First-principles data

When SnPt2Se6 in C2/m (+1% uniaxial strain along [010]) is calculated with r2SCAN+D3(BJ), the conduction-band effective mass is 0.42 m0.